Simulation summary

| compound | case | method | mean κ_lat (T = 300 K) [W m-1 K-1] | phonon thermal conductivity perpendicular to the c-axis at 300 K [W m-1 K-1] | c-axis component of the lattice thermal conductivity tensor at 300 K [W m-1 K-1] | average κL at 300 K (isotopically pure) [W m-1 K-1] |
|---|---|---|---|---|---|---|
| β-NaS | ε_biax = +2% in the (0001) plane | PET-OMat-S (machine-learned potential) | 1.018 | 1.169 | 0.717 | 1.018 |